| compound | symmetry | system | experimental value | theory | result |
|---|---|---|---|---|---|
| TaGa₂O₄ | Imma | - | - | N12 | mean density of states in a window of roughly ±0.4 eV centred on EF 0.210 states/eV per atom |
| MnFe₈Ni₃ | Pmmm | cell parameters taken from MnFe₈Pd₃ | - | HSE | net spin moment 2.66 μB/atom |
| NbFe₂ | Fd3̄m | - | - | PET-OMat-S (machine-learned potential) | polycrystalline P-wave velocity 5.074 km/s; polycrystalline transverse sound velocity 2.657 km/s; ΘD (elastic) 374.2 K |
| cubic potassium cadmium trifluoride | - | cell parameters taken from RbCdF₃ | unstrained KCdF3 (Pnma): refractive index 1.46 (at 589 nm) | MS-B86bl | absorption edge at α = 10 μm⁻¹ 5.371 eV; reflectivity R(λ = 589 nm) 3.741 %; real part of the complex refractive index at 589 nm 1.480; extinction coefficient at 589 nm 0.000; real part of the complex refractive index at 193 nm 1.667; extinction coefficient at 193 nm 0.450 |